MS-PBEl gives the V_Ta[0] defect in GaCuRhTa (space group F-43m) (32-atom supercell, elemental reference states) (remark: doubtful: it includes the strain energy of another functional's geometry) a defect formation enthalpy ΔHf of 0.16 eV.

DFT-PBEsol predicts that the V_N[0] defect in ZnZr2N (space group P63/mmc) (32-atom supercell, elemental reference states) has a defect formation enthalpy ΔHf of 4.56 eV.

DFT-HSE06 gives a neutral O interstitial in UCdO4 (space group Cmmm) (24-atom cell, from the pure elements) (remark: doubtful: it includes the strain energy of another functional's geometry) a defect formation enthalpy ΔHf of 1.48 eV.

DFT-PBEsol predicts that the Sn_i[0] defect in SnCaN2 (space group I-42d) (32-atom supercell, elemental reference states) has a defect formation enthalpy ΔHf of 4.98 eV.

PET-OMat-S (machine-learned potential) gives the B_i[0] defect in InPd14Mg (space group P4/mmm) (32-atom supercell, elemental reference states) a defect formation enthalpy ΔHf of -0.60 eV.

DFT-r2SCAN gives the Ir_i[0] defect in CoIrLaO6 (space group P312) (27-atom supercell, elemental reference states) a defect formation enthalpy ΔHf of 0.48 eV.

r²SCAN+D3(BJ)-ATM predicts that the Ta_Ge[0] defect (site 1 of 2) in ScGe2TaO8 (space group I-4) (24-atom supercell, elemental reference states) has a defect formation enthalpy ΔHf of -2.28 eV.

DFT-r2SCAN gives the V_Ca[0] defect (site 2 of 3) in MgCa5 (space group P-6m2) (24-atom simulation cell, Mg-rich chemical potentials) a defect formation enthalpy ΔHf of 0.64 eV.

DFT-PBEsol gives the V_La[0] defect in Al2PtRhLa (space group P4/nmm) (30-atom supercell, elemental reference states) a defect formation enthalpy ΔHf of 4.23 eV.

r²SCAN-L predicts that a neutral C interstitial in Hf6Al2N (space group Fm-3m) (36-atom cell, from the pure elements) (remark: doubtful: it includes the strain energy of another functional's geometry) has a defect formation enthalpy ΔHf of -0.83 eV.

DFT-HSE06 gives the Zn_Co[0] defect in AlZnCoRh (space group F-43m) (32-atom supercell, elemental reference states) (remark: doubtful: it includes the strain energy of another functional's geometry) a defect formation enthalpy ΔHf of -0.33 eV.

DFT-r2SCAN gives a neutral Sb vacancy (site 3 of 7) in InGa7PSb7 (space group Cm) (32-atom cell, from the pure elements) a defect formation enthalpy ΔHf of 3.00 eV.

DFT-HSE06 gives the V_C[0] defect (next to 6 W) in AlWNbC (space group P-3m1) (32-atom supercell, elemental reference states) (remark: doubtful: it includes the strain energy of another functional's geometry) a defect formation enthalpy ΔHf of -0.46 eV.

BEEF-vdW predicts that a neutral Cu vacancy in Nb2CuZn3 (space group P63/mmc) (36-atom cell, from the pure elements) (remark: doubtful: it includes the strain energy of another functional's geometry) has a defect formation enthalpy ΔHf of 1.42 eV.

r²SCAN+SOC predicts that the Nb_Ti[0] defect (site 2 of 2) in Nb3TaTi4C8 (space group C2/m) (48-atom supercell, elemental reference states) (remark: doubtful: it includes the strain energy of another functional's geometry) has a defect formation enthalpy ΔHf of 0.79 eV.

DFT-r2SCAN predicts that the Al_Ag[0] defect (site 4 of 4) in AlAg2 (space group Cm) (36-atom simulation cell, Al-rich chemical potentials) has a defect formation enthalpy ΔHf of 0.05 eV.